## amorphous Si3N4, surface groups: 4.3 NH2/nm² + 4.3 NH/nm², 1,3-dimethylimidazol-2-ylidene adsorbed, 1.16 nm² cell, gas at 10 Pa
transition-state theory on r²SCAN+rVV10 results
remark: not checked against measurements; one patch of a glass that a learned potential made; the slab has a lower form
base-10 logarithm of the equilibrium fractional coverage of the intact adsorbate at 250 °C, without reactions: -3.9

## amorphous SiO2 with 4.1 OH/nm², (1,3-cyclohexadiene)(p-cymene)ruthenium adsorbed on a full inhibitor layer of acetic acid (bound by AcOH + OH* → C2H3O2* + H2O; 3.4 per nm²), less one molecule per cell,, 1.45 nm² cell, gas at 10 Pa
transition-state theory on optB88-vdW//r²SCAN+rVV10 results
remark: not checked against measurements; one patch of a glass that a learned potential made; the slab has a lower form; with estimated vibrations
base-10 logarithm of the equilibrium fractional coverage of the intact adsorbate at 250 °C, without reactions: -4.3

## clean Cu(100) surface, tetrakis(ethylmethylamido)hafnium adsorbed, 1.01 nm² cell, gas at 10 Pa
transition-state theory on r²SCAN+rVV10 results
remark: crowded by its periodic images
base-10 logarithm of the equilibrium fractional coverage of the intact adsorbate at 250 °C, without reactions: 0.0

## clean TiN(100), tricarbonyl(2,3-dimethylbutadiene)ruthenium adsorbed on a full inhibitor layer of bis(dimethylamino)dimethylsilane (bound by SiMe2(NMe2)2 → SiC4H12N* + C2H6N*; 1.1 per nm²), less one molecule per cell,, 1.78 nm² cell, gas at 10 Pa
transition-state theory on r²SCAN+rVV10 results
remark: not checked against measurements; with estimated vibrations
base-10 logarithm of the equilibrium fractional coverage of the intact adsorbate at 250 °C, without reactions: -0.2

## clean Ru(0001) surface, RuO4 adsorbed on a full inhibitor layer of pivalic acid (bound by tBuCOOH → C5H9O2* + ½ H2; 3.8 per nm²), less one molecule per cell,, 1.57 nm² cell, gas at 10 Pa
transition-state theory on r²SCAN+rVV10 results
remark: not checked against measurements; the inhibitors move aside, over an unknown barrier; with estimated vibrations
base-10 logarithm of the equilibrium fractional coverage of the intact adsorbate at 250 °C, without reactions: 0.0

## amorphous HfO2 with 6.7 OH/nm², tetrakis(dimethylamido)hafnium adsorbed on a full inhibitor layer of benzenethiol (bound by PhSH + OH* → C6H5S* + H2O; 4.2 per nm²), less one molecule per cell,, 1.19 nm² cell, gas at 10 Pa
transition-state theory on r²SCAN+rVV10 results
remark: not checked against measurements; one patch of a glass that a learned potential made; with estimated vibrations
base-10 logarithm of the equilibrium fractional coverage of the intact adsorbate at 250 °C, without reactions: -7.5

## clean W(110) surface, methoxo(methyl)bis(methylcyclopentadienyl)hafnium adsorbed on a full inhibitor layer of acetylacetone (enol) (bound by Hacac → C5H7O2* + ½ H2; 2.7 per nm²), less one molecule per cell,, 1.48 nm² cell, gas at 10 Pa
transition-state theory on r²SCAN+rVV10 results
remark: not checked against measurements; with estimated vibrations
base-10 logarithm of the equilibrium fractional coverage of the intact adsorbate at 250 °C, without reactions: -0.1

## amorphous Al2O3 with 7.2 OH/nm², MoO2Cl2 adsorbed on a full inhibitor layer of pivalic acid (bound by tBuCOOH + OH* → C5H9O2* + H2O; 3.6 per nm²), 1.11 nm² cell, gas at 10 Pa
transition-state theory on optB88-vdW//r²SCAN+rVV10 results
remark: not checked against measurements; one patch of a glass that a learned potential made; the slab has a lower form; with estimated vibrations
base-10 logarithm of the equilibrium fractional coverage of the intact adsorbate at 400 °C, without reactions: -10.3

## amorphous TiO2 with 4.1 OH/nm², MoOCl4 adsorbed, 1.46 nm² cell, gas at 10 Pa
transition-state theory on rev-vdW-DF2//r²SCAN+rVV10 results
remark: not checked against measurements; one patch of a glass that a learned potential made
base-10 logarithm of the equilibrium fractional coverage of the intact adsorbate at 250 °C, without reactions: -5.4

## H-passivated Ge(100)-2×1 with each dimer atom bonded to one H, methylsilane adsorbed, 1.28 nm² cell, gas at 10 Pa
transition-state theory on r²SCAN+rVV10 results
remark: not checked against measurements
base-10 logarithm of the equilibrium fractional coverage of the intact adsorbate at 250 °C, without reactions: -9.0

## Cu native-oxide surrogate, Cu2O(100) with 5.6 bridging OH per square nanometer, MoCl5 adsorbed on a full inhibitor layer of acetic acid (bound by AcOH + OH* → C2H3O2* + H2O; 5.6 per nm²), 1.43 nm² cell, gas at 10 Pa
transition-state theory on optB88-vdW//r²SCAN+rVV10 results
remark: not checked against measurements; its electronic state is in doubt; with estimated vibrations
base-10 logarithm of the equilibrium fractional coverage of the intact adsorbate at 400 °C, without reactions: -6.1